Task: estimate the HSE06 ΔSCF on r²SCAN+rVV10 geometries result for a Cl atom (in Cl3Hf; bonded to Hf; one of 3 alike) of reacted HfCl4 (split into Cl3Hf (on O) and Cl (on Si)) on amorphous SiO2 with 4.1 Si-CH3 per nm² (coverage 0.69 per nm²) (remark: not checked against measurements; one small patch, and a learned potential made the glass; other products may be lower).
Answer: Cl 2p3/2 core-level shift (CLS) from the line of Cl bound to Hf in gas-phase HfCl4 -1.40 eV

Q: What does r2SCAN give for a Ga atom (bonded to 4 O; 3.58 Å from the defect) at an O vacancy holding one H (charge +1; as H on metal; the missing O was bonded to 1 Ga and 3 Zn; nearest metals Ga at 1.9 Å, Zn at 2.1 Å, Zn at 2.7 Å, Zn at 3.3 Å and Zn at 3.4 Å) in low-density non-crystalline InGaZnO4 (mass density 5.53 g/cm³) (remark: such values missed their lab check; a learned potential made the glass)?
A: The quadrupole interaction constant C_Q of the ⁷¹Ga nucleus is 12.2 MHz and the asymmetry parameter η of the electric field gradient tensor is 0.84.

Task: estimate the HSE06//r²SCAN+rVV10 result for the removal of one surface atom as SiH3(g) on Si(111):H with one H on every top-layer Si atom, plus 5.2 adsorbed H per nm² (in-plane supercell area: 1.15 nm2) (remark: not checked against measurements; a rebuilt layer, which a real surface needn't reach; an upper bound).
Answer: lowest-energy removal cost among the sites examined, any ligands taken off the surface 2.93 eV

Task: estimate the r²SCAN ΔSCF result for an In-on-Hf substitution next to a F-on-O substitution in monoclinic HfO2 (charge 0, on the O site with 3 Hf at 2.04 to 2.14 Å, atom: In with 6 O at 2.10 to 2.33 Å and 1 F at 2.37 Å, part of the defect) (remark: such values missed their lab check, which had only other elements).
Answer: In 3d XPS chemical shift vs. In on the Hf site (q = -1) 0.45 eV, In 3d BE shift due to initial-state effects, relative to the In-on-Hf defect at q = -1 0.43 eV and final-state contribution to the In 3d core-level shift relative to In on the Hf site in charge state -1 0.02 eV

Q: What does rev-vdW-DF2 give for MoOI2 on Mo(110) (remark: this method missed its lab check on binding energies; some starts fell apart, so it may be short-lived)?
A: The harmonic free energy of adsorption at 10 Pa and 200 °C is -4.71 eV, the harmonic free energy of adsorption at 10 Pa and 300 °C is -4.41 eV and the harmonic free energy of adsorption at 10 Pa and 400 °C is -4.10 eV.

Task: estimate the r2SCAN result for B at the (11-21)[1-100] symmetric tilt grain boundary in hcp Ru (number of solute atoms per unit GB area = 1.19 nm⁻²) (remark: this method missed its lab check).
Answer: energy change on moving the solute from its most stable bulk Ru site to the most stable segregation site (negative if bound) -0.35 eV

Q: What does r²SCAN+rVV10 give for the reaction HCl(g) → HCl(surface, split or whole) on initially clean rutile TiO2(110) with 3.5 adsorbed HCl molecules per nm² (in-plane supercell area: 1.15 nm2) (remark: not checked against measurements; a rebuilt layer, which a real surface needn't reach; sensitive to the slab's thickness)?
A: The average ΔE of reaction over the coverage range from zero to the present coverage is -1.34 eV and the coverage-averaged reaction energy, 2.6 nm⁻² → this coverage is -1.19 eV.

Q: What does r2SCAN give for β-Ga2O3 (C2/m) with Ce on 4.17% of the Ga sites (1.6×10²¹ cm⁻³) (periodic array of neutral dopants, site beside 6 O, at the undoped r2SCAN lattice, site symmetry m, no spin-orbit coupling) (remark: not checked against measurements; dopant states pin the Fermi level, so the carrier count is an estimate)?
A: The Ce contribution to the conduction band minimum is 0.8 % and the CBM spin splitting (minority − majority) is 0.005 eV.

Q: What does harmonic transition-state theory on RPBE//rev-vdW-DF2 give for Al(CH3)Cl2* dissociation into AlCl2* and CH3* on the Al/Co-terminated CoAl(110) surface?
A: The log10 k_f(200 °C) in s⁻¹ is 5.6, the log10 k_f(300 °C) in s⁻¹ is 6.7, the log10 k_f(400 °C) in s⁻¹ is 7.4, the base-10 logarithm of the per-site reverse rate constant in s⁻¹ at 300 °C and unit coverages is 4.9 and the log10 of the reaction probability per gas-surface collision at 300 °C is -4.0.

Task: estimate the transition-state theory on rev-vdW-DF2//r²SCAN+rVV10 result for the reaction N-H* + Ru(EtCp)2 → N-Ru(EtCp)* + EtCpH (Ru(EtCp)2 = bis(ethylcyclopentadienyl)ruthenium) at a full inhibitor layer of butanoic acid (bound by nPrCOOH + NH2* → C4H7O2* + NH3; 4.3 per nm²) on amorphous Si3N4 with 4.3 NH2 and 4.3 NH per nm² (1.16 nm² cell, gas at 10 Pa) (remark: not checked against measurements; from a constrained structure, not a true saddle; its edge-sharing tetrahedra may be unusually reactive; one patch of a glass that a learned potential made; the final products' energy is unknown; the slab has a lower form; with estimated vibrations).
Answer: log10 of the net rate per site in s⁻¹ at 150 °C, ignoring competing reactions -67.3, log10 of the net rate per site in s⁻¹ at 250 °C, ignoring competing reactions -54.7 and log10 of the net rate per site in s⁻¹ at 350 °C, ignoring competing reactions -46.2

Task: estimate the r2SCAN result for an ordered alloy formed by replacing 1 out of every 8 Al atoms with Ge in AlN [P63mc] (wurtzite, charge-neutral Al7GeN8 supercell, space group P3m1, uniaxial tension along [0001], other stress components relaxed) (remark: run without spin, though a magnetic state lies lower at the highest stress).
Answer: transverse strain ε_⊥ orthogonal to [2-1-10] and the load under an applied tensile strain of 13.8% -1.8 %, transverse strain ε_⊥ orthogonal to [2-1-10] and the load under an applied tensile strain of 14.4% -1.8 % and transverse strain ε_⊥ orthogonal to [2-1-10] and the load under an applied tensile strain of 14.7% -1.4 %

Task: estimate the HSE06 on r²SCAN geometries result for an O atom (bonded to 4 In; 3.67 Å from the defect) at an O vacancy holding one H (charge +1; as H on metal; the missing O was bonded to 3 In and 1 Zn; nearest metals Zn at 2.2 Å, In at 2.2 Å, In at 2.3 Å, In at 2.3 Å and Zn at 3.4 Å) in a-In-Zn-O (cation ratio In:Zn = 2:1) (remark: such values missed their lab check; a learned potential made the glass).
Answer: C_Q (e²qQ/h) of ¹⁷O 3.75 MHz

Q: What does DD-RSH-CAM give for a Co-on-Ti substitution in tetragonal BaO3Ti (remark: the perfect host is probably unstable at 0 K; less sure for a partly filled d or f shell; a charge may not be stable; this method missed its lab check)?
A: The (2+/+) level relative to the valence band maximum is 0.89 eV and the (2+/+) level's depth below the conduction band minimum is 3.46 eV.

Task: estimate the transition-state theory on rev-vdW-DF2//r²SCAN+rVV10 result for the reaction AsH3(g) → AsH2* + H* (dissociative adsorption; AsH2 goes to the Ge atom and H to the Sn atom) at neighbouring atoms of two dimers in one row (bare Ge and bare Sn) on clean Ge(001)-2×1 (2.56 nm² cell) (remark: r2SCAN+rVV10 missed its lab check on barriers; the adsorbed state is at another site).
Answer: log10 of the rate constant in s⁻¹ from the adsorbed state at 300 °C 7.3, log10 of the rate constant in s⁻¹ from the adsorbed state at 400 °C 8.0 and log10 of the rate constant in s⁻¹ from the adsorbed state at 500 °C 8.6

Q: What does PBE0-D3(BJ)//ωB97X-D3(BJ) give for the EI fragmentation Mo(C4H6)(CO)4 + e⁻ → [CO]⁺ + Mo(C4H6)(CO)3 + 2e⁻ (gas phase) (ligand: butadiene) (remark: not checked against measurements)?
A: The thermochemical threshold at 0 K is 15.41 eV.

Task: estimate the HSE06//r²SCAN+rVV10 result for an InP(110) slab with 2.0 HCl per nm² adsorbed on its originally bare surface (in-plane supercell area: 1.47 nm2) (remark: r2SCAN+rVV10 missed its lab check on level shifts).
Answer: highest occupied energy level in the top half of the slab with respect to vacuum -6.40 eV and lowest unoccupied state in the upper half of the slab, referenced to the vacuum level -4.52 eV

Q: What does ωB97X-D3(BJ) give for gaseous TiOBr2⁻ (doublet, anion of: dibromooxotitanium)?
A: The ZPE is 0.119 eV.

Task: estimate the PBEsol on HSE06 geometries result for a Co-on-Si substitution in 4H-CSi (4H polytype, charge 0, spin 1/2, on the hexagonal site of Si, about Cs symmetry, nucleus: Si with 4 C at 1.88 to 1.89 Å, 3.12 Å from the atom with the most spin, mean of 3 alike) (remark: may be spin-contaminated; the isotropic part lacks core polarization).
Answer: isotropic hyperfine interaction with the ²⁹Si nucleus -20.3 MHz and anisotropic ²⁹Si hyperfine constant b (A∥ = a + 2b) -1.72 MHz

Q: What does LDA give for the perovskite modification of CaZrO3 ((110) film, biaxial ε_∥ = +2%, SG Pnma, pc axes a ≤ b, monodomain, 0 K, const. strain) (remark: not checked against measurements)?
A: The isotropic average of the static dielectric tensor is 47.6, the out-of-plane static κ is 29.5, the static dielectric constant along a is 28.8, the ε_b(0) is 28.8 and the c-axis static κ is 85.1.

Task: estimate the PBEsol result for RP-phase Sr2TiO4 with 2 Sn_Ti per 4 f.u. (lowest arrangement found, stress-free, space group P21/c, the ideal Ruddlesden-Popper cell's axes a ≤ b, single domain at 0 K and fixed strain) (remark: the same calculation in r2SCAN+rVV10 missed its lab check).
Answer: isotropic average of the static dielectric tensor 24.4, static dielectric constant along a 28.2, ε_b(0) 28.2 and c-axis static κ 16.9

Task: estimate the scalar-relativistic ωB97M-V result for an isolated pair of neutral Ge and Ag atoms (lowest electronic state found, head-on collision, by centre-of-mass energy) (remark: not checked against measurements).
Answer: r_min(E = 1 eV) 1.892 angstrom, r_min(E = 3 eV) 1.783 angstrom, r_min(E = 10 eV) 1.589 angstrom, r_min(E = 30 eV) 1.366 angstrom, r_min(E = 100 eV) 1.111 angstrom and r_min(E = 300 eV) 0.878 angstrom

Task: estimate the ωB97M-V//ωB97X-D3(BJ) result for the gas-phase dissociative electron attachment e⁻ + InH(NEt2) → InH⁻ + NEt2 (remark: not checked against measurements).
Answer: thermochemical threshold at 0 K 0.77 eV

Task: estimate the RPBE//rev-vdW-DF2 result for the reaction SiHCl2* → SiCl2* + H* on Si/Ti-terminated Ti5Si3(0001) (remark: not checked against measurements; the program warned about an electronic state; its magnetic state may differ from rev-vdW-DF2's).
Answer: reaction energy for separately adsorbed reactants and products -0.89 eV

Task: estimate the LAK on r²SCAN geometries result for Sn-substituted InGaZnO4 (R3m, 25% of the Ga sublattice, 3.1×10²¹ cm⁻³) (Ga/Zn layer-ordered crystal, periodic neutral dopants, pristine r2SCAN cell, no SOC) (remark: not checked against measurements).
Answer: shift of the valence band maximum on doping, referenced to the host atomic cores -0.085 eV, remaining spectral weight at the top of the valence band 96 %, Sn character of the VBM 0.2 %, dopant-induced CB edge shift (host-core reference) -0.350 eV, remaining spectral weight at the bottom of the conduction band 97 % and Sn contribution to the conduction band minimum 10 %